{"compound": "formation of acac* and O* from CH3C(O)2CHC(CH3)O* on the (10-11) surface of Ru", "system": "acac: acetylacetonate", "method": "harmonic transition-state theory on RPBE//rev-vdW-DF2", "log10 k_fwd (s⁻¹) at 200 °C": 11.8, "log10 k_fwd (s⁻¹) at 300 °C": 12.1, "log10 k_fwd (s⁻¹) at 400 °C": 12.3, "log10 of the reverse reaction rate per site in s⁻¹ at unit coverages and 300 °C": 3.3}
{"compound": "monoclinic HfO2(001) ALD starting surface with 7.6 bridging hydroxyls (OH) per nm²", "system": "reaction O-H* + Ti(OiPr)4 → O-Ti(OiPr)3* + iPrOH (first ligand exchange), 1.06 nm² cell", "method": "RPBE//r2SCAN+rVV10", "remark": "r2SCAN+rVV10 missed its lab check on barriers; a lower path may exist; crowded by its periodic images", "activation barrier from the adsorbed state [eV]": 0.96, "ETS − E(separated reactants) [eV]": 1.79, "activation energy of the reverse reaction starting from the adsorbed products [eV]": 0.69}
{"compound": "uncovered (110) face of tungsten", "system": "Si atom (bonded to 2 N and 2 C) of intact adsorbed SiMe2(NMe2)2, coverage 0.88 per nm²", "method": "r2SCAN on r2SCAN+rVV10 geometries", "remark": "at best metastable, as a reacted form is lower", "ground-state Bader charge of Si [e]": 2.88}
{"compound": "hydroxylated anatase TiO2(001) (4.7 terminal OH nm⁻²)", "system": "reaction O-H* + ZnEt2 → O-ZnEt* + C2H6 (first ligand exchange), 1.28 nm² cell", "method": "transition-state theory on r2SCAN+rVV10", "remark": "this method missed its lab check on barriers", "log10 k (s⁻¹) for barrier crossing from the adsorbed state, 100 °C": 9.9, "log10 k (s⁻¹) for barrier crossing from the adsorbed state, 200 °C": 10.4, "log10 k (s⁻¹) for barrier crossing from the adsorbed state, 300 °C": 10.8, "log10 k (s⁻¹) for barrier crossing from the adsorbed state, 400 °C": 11.0}